DFT results

AlNb3Ru4 in No. 166 by PET-MAD-S 1.6 (machine-learned potential) => polycrystalline shear modulus in the Voigt-Reuss-Hill approximation 74.59 GPa, VRH-averaged elastic modulus E 198.2 GPa, c11 283.0 GPa, c12 136.8 GPa, c13 148.4 GPa, c33 305.6 GPa
DyLi2Pb in No. 225 by MACE-MPA-0 (machine-learned potential) => polycrystalline shear modulus in the Voigt-Reuss-Hill approximation 27.00 GPa, VRH-averaged elastic modulus E 60.32 GPa, c11 51.16 GPa, c12 13.79 GPa, c44 34.56 GPa, Poisson's ratio (Hill) 0.117
Lu2AlNbO7 in Cm by PBEsol => polycrystalline shear modulus in the Voigt-Reuss-Hill approximation 45.96 GPa, VRH-averaged elastic modulus E 123.1 GPa, Poisson's ratio (Hill) 0.339, speed of sound (longitudinal, polycrystalline) 5.498 km/s, transverse sound velocity v_t of the polycrystalline aggregate 2.714 km/s
BaPb3Pt in No. 107 by r²SCAN => polycrystalline shear modulus in the Voigt-Reuss-Hill approximation 16.43 GPa, VRH-averaged elastic modulus E 44.84 GPa, c11 75.52 GPa, c12 45.51 GPa, c13 44.78 GPa, c33 77.02 GPa
Be3HgS3Te in No. 156 by PBEsol => polycrystalline shear modulus in the Voigt-Reuss-Hill approximation 37.06 GPa, VRH-averaged elastic modulus E 94.81 GPa, c11 113.9 GPa, c12 43.64 GPa, c13 41.00 GPa
Al3NP2 in P3m1, on the lattice of Ga3NP2 by PBEsol => polycrystalline shear modulus in the Voigt-Reuss-Hill approximation 45.57 GPa, VRH-averaged elastic modulus E 118.2 GPa, c11 151.0 GPa, c12 66.24 GPa, c13 55.92 GPa, c33 221.3 GPa
N5Sc4Y in No. 87 by PET-MAD-S 1.6 (machine-learned potential) => polycrystalline shear modulus in the Voigt-Reuss-Hill approximation 151.7 GPa, VRH-averaged elastic modulus E 355.1 GPa, c11 383.8 GPa, c12 78.02 GPa, c13 79.19 GPa, c33 375.5 GPa
Fe2LaSn in No. 194 by r²SCAN (remark: doubtful) => polycrystalline shear modulus in the Voigt-Reuss-Hill approximation 31.39 GPa, VRH-averaged elastic modulus E 82.24 GPa, c11 156.8 GPa, c12 88.51 GPa, c13 29.94 GPa, c33 90.22 GPa
CoCu in No. 51, at 20 GPa by EAM (force field) => polycrystalline shear modulus in the Voigt-Reuss-Hill approximation 89.76 GPa, VRH-averaged elastic modulus E 239.7 GPa, Poisson's ratio (Hill) 0.335, speed of sound (longitudinal, polycrystalline) 6.074 km/s, transverse sound velocity v_t of the polycrystalline aggregate 3.025 km/s, elastic-constant Debye temperature T_D 463.4 K
ordered Rb1.5K0.5MgPb in No. 6 by PET-OMAD-S (machine-learned potential) => polycrystalline shear modulus in the Voigt-Reuss-Hill approximation 6.12 GPa, VRH-averaged elastic modulus E 15.17 GPa, Poisson's ratio (Hill) 0.238, speed of sound (longitudinal, polycrystalline) 2.182 km/s, transverse sound velocity v_t of the polycrystalline aggregate 1.279 km/s, elastic-constant Debye temperature T_D 121.4 K
Mn5Ni in No. 189 by SevenNet-l3i5 (machine-learned potential) => polycrystalline shear modulus in the Voigt-Reuss-Hill approximation 79.36 GPa, VRH-averaged elastic modulus E 221.4 GPa, c11 470.0 GPa, c12 322.3 GPa, c13 261.6 GPa, c33 535.9 GPa
C2HfN2Nb2Ta in No. 12 by SevenNet-0 (machine-learned potential) => polycrystalline shear modulus in the Voigt-Reuss-Hill approximation 106.8 GPa, VRH-averaged elastic modulus E 285.2 GPa, Poisson's ratio (Hill) 0.335, speed of sound (longitudinal, polycrystalline) 6.295 km/s, transverse sound velocity v_t of the polycrystalline aggregate 3.135 km/s, elastic-constant Debye temperature T_D 465.2 K
Sn6Si3C in I-4m2 by PET-OMat-S (machine-learned potential) => polycrystalline shear modulus in the Voigt-Reuss-Hill approximation 20.99 GPa, VRH-averaged elastic modulus E 55.79 GPa, c11 73.80 GPa, c12 45.94 GPa, c13 43.92 GPa, c33 73.61 GPa
AsCsK2O4 in No. 121 by MACE-MPA-0 (machine-learned potential) => polycrystalline shear modulus in the Voigt-Reuss-Hill approximation 9.78 GPa, VRH-averaged elastic modulus E 26.55 GPa, c11 60.45 GPa, c12 16.48 GPa, c13 26.92 GPa, c33 30.82 GPa
Cu4MoTi3 in No. 166 by EAM (force field) => polycrystalline shear modulus in the Voigt-Reuss-Hill approximation 46.12 GPa, VRH-averaged elastic modulus E 123.7 GPa, c11 223.6 GPa, c12 96.03 GPa, c13 70.60 GPa, c33 246.3 GPa
MoPd7Pt in No. 44 by EAM (force field) => polycrystalline shear modulus in the Voigt-Reuss-Hill approximation 45.47 GPa, VRH-averaged elastic modulus E 125.5 GPa, Poisson's ratio (Hill) 0.381, speed of sound (longitudinal, polycrystalline) 4.298 km/s, transverse sound velocity v_t of the polycrystalline aggregate 1.888 km/s, elastic-constant Debye temperature T_D 257.4 K
AgCu4Sn in F-43m by SevenNet-l3i5 (machine-learned potential) => polycrystalline shear modulus in the Voigt-Reuss-Hill approximation 25.11 GPa, VRH-averaged elastic modulus E 70.22 GPa, c11 137.2 GPa, c12 103.8 GPa, c44 33.01 GPa, Poisson's ratio (Hill) 0.398
Ti4InN3 in P63/mmc by r²SCAN => polycrystalline shear modulus in the Voigt-Reuss-Hill approximation 141.5 GPa, VRH-averaged elastic modulus E 344.0 GPa, c11 404.1 GPa, c12 102.3 GPa, c13 112.2 GPa, c33 356.1 GPa
RuSn8 in No. 189 by PET-OMat-S (machine-learned potential) => polycrystalline shear modulus in the Voigt-Reuss-Hill approximation 6.94 GPa, VRH-averaged elastic modulus E 19.83 GPa, c11 48.91 GPa, c12 44.22 GPa, c13 41.75 GPa, c33 65.43 GPa
ordered IrGa0.2Al0.8 in No. 123 by PET-OMat-S (machine-learned potential) => polycrystalline shear modulus in the Voigt-Reuss-Hill approximation 88.00 GPa, VRH-averaged elastic modulus E 233.4 GPa, c11 308.8 GPa, c12 178.6 GPa, c13 186.2 GPa, c33 294.9 GPa
Mo3Ir2NiSi3 in P3m1 by PET-OMat-S (machine-learned potential) => polycrystalline shear modulus in the Voigt-Reuss-Hill approximation 31.55 GPa, VRH-averaged elastic modulus E 89.51 GPa, c11 211.3 GPa, c12 171.8 GPa, c13 152.8 GPa, c33 273.8 GPa
MoRh2TaTi2 in No. 99 by PET-OMat-S (machine-learned potential) => polycrystalline shear modulus in the Voigt-Reuss-Hill approximation 41.12 GPa, VRH-averaged elastic modulus E 114.1 GPa, c11 200.9 GPa, c12 137.2 GPa, c13 154.7 GPa, c33 245.1 GPa
NbTa2VC3 in R3m by PET-OMat-S (machine-learned potential) => polycrystalline shear modulus in the Voigt-Reuss-Hill approximation 89.37 GPa, VRH-averaged elastic modulus E 239.3 GPa, c11 447.3 GPa, c12 139.9 GPa, c13 158.8 GPa, c33 421.6 GPa
Mg2Hf2Ti in I4/mmm by PET-OMat-S (machine-learned potential) => polycrystalline shear modulus in the Voigt-Reuss-Hill approximation 36.59 GPa, VRH-averaged elastic modulus E 92.33 GPa, c11 147.2 GPa, c12 20.83 GPa, c13 42.69 GPa, c33 84.48 GPa